We ran DD-PBE0 on HSE06 geometries on Ga on Si's site next to Pt on Si's site in diamond cubic Si (space group Fd-3m) (charge 0, spin 1/2, about Cs symmetry, nucleus: Pt with 3 Si at 2.33 to 2.35 Å and 1 Ga at 2.50 Å, part of the defect and with the most spin) (remark: transition-metal guests' couplings missed their lab check; the orbital term is left out, and may be large) and found that its axial ¹⁹⁵Pt hyperfine coupling b (A∥ = a + 2b) is 243 MHz.